## low-density a-InGaZnO4 model with ρ = 4.75 g·cm⁻³, In atom (bonded to 5 O; 2.76 Å from the defect) at interstitial H (charge -1; as a hydroxyl; nearest metals Zn at 2.3 Å, Ga at 2.3 Å, In at 2.6 Å, In at 2.8 Å and In at 2.8 Å)
r²SCAN results
remark: such values missed their lab check, which had only other elements; a learned potential made the glass; it may ionize in a larger cell; metals trap two of the electrons, and in HSE06 such forms are almost never as stable as charge +1; includes a lasting rearrangement of the glass
¹¹⁵In nuclear quadrupole coupling constant (C_Q): 223 MHz
ηQ: 0.57